First-principles data

Formula & Symmetry & Theory & Field gradient Vzz (La) [×10²¹ V/m²] & Field gradient's asymmetry (La) & Quadrupole coupling size (La) [MHz] & Highest NQR line (La) [MHz] \\
\hline
Ca3La2Si4 & Pnma & DFT-r2SCAN & 13.2 & 0.11 & 65.8 & 14.1 \\